When Si: silicon with 1 C and 3 O added, and 1 Si removed, structure 7a3311 is calculated with PBEsol, the relative energy (starting structure = 0) is -0.43 eV.